Computed values

According to MACE-MPA-0 (machine-learned potential), RuCuTi$_2$ (P4/mmm, tetragonal) has a modulus of rigidity (Hill average) of 55.43 GPa, an aggregate Young's modulus Y (VRH) of 147.3 GPa, a C11 of 226.4 GPa, a C12 of 125.1 GPa, a C13 of 114.5 GPa and a C33 of 160.2 GPa.
At the BLYP level, L12 Ag3Au (Pm-3m) (on the lattice of Ag3In) (remark: doubtful) shows a density of states within about 0.2 eV of the Fermi energy of 0.315 states/eV per atom.